DFT results

Calculations on In at the Mn position in tetragonal MnSe (P4/nmm) (1 out of 16) with r2SCAN+rVV10 (remark: doubtful: it includes the strain energy of another functional's geometry) yield an energy of substitution of 2.0 eV.
With r2SCAN+rVV10, we obtain for Pt at the Pd position in Cu3Au-type Pd₃Sn (1 out of 24) an energy of substitution of 0.1 eV.